{"compound": "F6FeV", "space_group": "No. 225", "method": "PET-OMat-S (machine-learned potential)", "remark": "not the ground state", "mean atomic volume [A^3/atom]": 15.1}
{"compound": "CdMg2S2Se", "space_group": "No. 160", "method": "r²SCAN", "mean atomic volume [A^3/atom]": 24.7}
{"compound": "InGaP2", "space_group": "P3m1", "system": "-2.25% uniaxial strain along [1-100]", "method": "PET-OMAD-S (machine-learned potential)", "mean atomic volume [A^3/atom]": 22.5}
{"compound": "zinc-blende AlP", "space_group": "F-43m", "method": "DFT-LDA", "mean atomic volume [A^3/atom]": 20.1}